DFT results

LiFeP (P4/nmm), Mn_Fe, 1 in every 8 substituted by vdW-DF (remark: doubtful: it includes the strain energy of another functional's geometry) -> energy of substitution 0.03 eV
delta-WN (P-6m2), (11-20) slab, d_slab = 8.6 Å by revPBE (remark: doubtful: it includes the strain energy of another functional's geometry) -> surface formation energy 1.64 J/m^2